First-principles data

r2SCAN meta-GGA run on non-crystalline InGaZnO4, O atom (bonded to 2 In and 2 Ga; 3.44 Å from the defect) at an O vacancy holding one H (charge -1; as H on metal; the missing O was bonded to 3 In and 1 Zn; nearest metals Zn at 1.7 Å, In at 2.0 Å, In at 2.3 Å, In at 2.3 Å and Zn at 3.0 Å) (remark: not checked against measurements; a learned potential made the glass; it may ionize in a larger cell; metals trap two of the electrons, and in HSE06 such forms are almost never as stable as charge +1; without the cell's charged background, about 0.2 eV higher per unit of positive charge; with the core hole its sign may differ) finished: initial-state O 1s core-level shift (CLS) from the mean O binding energy in the defect-free film = -0.56 eV, ΔEB(O 1s, initial state) with respect to the same site in the defect-free cell = -0.20 eV